According to r2SCAN+rVV10, BiGaO3 (R3c) has a mass per unit volume of 9.05 g/cm³, an energy relative to the most stable decomposition products of 27 meV per atom and an atomisation energy per atom of 4.52 eV/atom. According to r2SCAN, Cu₄CdZnGe₂S₈ (P4̄2m) has a cell volume per atom of 19 Å³/atom. At the r2SCAN+rVV10 level, the (0001) face of Zr₅P₂Te₄ (R3̄m) shows a surface energy per unit area of 0.2 J/m2. At the r2SCAN level, a dilute Cu solute in ZnTi4N3 (P63/mmc) shows a solution energy of Cu relative to its pure element of 0.53 eV, a copper solution energy E_sol at saturation of 0.89 eV, a V(cell with one Cu solute) − V(pristine cell) of -1.1 Å^3 and a heat of solution at saturation minus that from the element of 0.35 eV. At the r2SCAN level, CaCuGe₃ (Cmmm) shows a mass per unit volume of 5.56 g/cm³, an energy relative to the most stable decomposition products of 69 meV per atom, an atomisation energy per atom of 3.83 eV/atom and a density of states at the Fermi energy of 0.28 per eV per atom. At the NEVPT2 level, Mg₂ZnO₃ (Immm) shows a d–d excitation energy to the ³T_2(F) state of nickel(II) of 1.129 eV, an E(³T_1(F)) of Ni²⁺ of 1.91 eV and a Ni²⁺ ³A_2 → ³T_1(P) transition energy of 3.46 eV. At the r2SCAN level, Ni₂GeSi (P2₁/m) shows an adsorption energy of H₂O calculated with the r²SCAN functional of -0.50 eV, an adsorption energy of NH₃ calculated with the r²SCAN functional of -0.84 eV and a r2SCAN adsorption energy difference (H₂O minus NH₃) of 0.336 eV. According to r2SCAN, HfTi2N4 (Pnma) has a shear modulus of 99 GPa and a tensile modulus of 256 GPa.